Simulation summary

orthorhombic CuSbTe (space group Pnma, no. 62) by hybrid DFT (HSE06) => formation energy -0.2 eV per atom
trigonal HfSn4S4Se6 (space group P3m1, no. 156) by optB88-vdW => formation energy -0.6 eV per atom